[r2SCAN] V2Ir3Al (P4/mmm): resistivity times mean free path along worst axis = 16.4 ×10⁻¹⁶ Ω m²
[r2SCAN] Ag8Ga2Al (C2/m): resistivity times mean free path along worst axis = 11.7 ×10⁻¹⁶ Ω m²
[r2SCAN] Fe5Sn (P-3m1): resistivity times mean free path along worst axis = 14.0 ×10⁻¹⁶ Ω m², spin polarisation of current = 83 %
[r2SCAN] NiPt3Al (Cmcm): resistivity times mean free path along worst axis = 20.9 ×10⁻¹⁶ Ω m², spin polarisation of current = 55 %
[r2SCAN] WRh6Pt (C2/m): resistivity times mean free path along worst axis = 8.18 ×10⁻¹⁶ Ω m²
[r2SCAN] SrPtAs2 (Cmcm): resistivity times mean free path along worst axis = 45.3 ×10⁻¹⁶ Ω m²
[r2SCAN] Hf2ZrPd4As4 (Pm): resistivity times mean free path along worst axis = 299 ×10⁻¹⁶ Ω m²
[r2SCAN] V5Ir (Cmmm): resistivity times mean free path along worst axis = 10.5 ×10⁻¹⁶ Ω m²
[r2SCAN] IrAg2Zn5 (I4/mmm): resistivity times mean free path along worst axis = 20.3 ×10⁻¹⁶ Ω m²
[r2SCAN] La5AuGa2 (I4/mcm): resistivity times mean free path along worst axis = 50.3 ×10⁻¹⁶ Ω m², spin polarisation of current = -6 %
[r2SCAN] Sc4TcTl3 (P4/mmm): resistivity times mean free path along worst axis = 23.6 ×10⁻¹⁶ Ω m²
[r2SCAN] ScGe (Cmcm): resistivity times mean free path along worst axis = 50.1 ×10⁻¹⁶ Ω m²